4H-SiC (P63mc), Mn incorporated on the C sublattice, on the 2a site with 4 Si neighbours at a mean 1.89 Å | hybrid DFT (HSE06) (remark: this method missed its lab check on levels) | no-phonon line energy for electron trapping by the defect in charge state +2 1.65 eV | lattice reorganization energy λ (e⁻ capture, initial q = +2) 0.57 eV | average phonon energy ⟨ħω⟩ for electron trapping at a defect of charge +2 58 meV | lower bound to the Huang-Rhys S factor for electron capture at a centre in charge state +2 9.9 | classical energy barrier to non-radiative electron capture by the defect in charge state +2 0.52 eV | photoluminescence peak energy for radiative recombination of a conduction-band electron with the defect in charge state +2 1.09 eV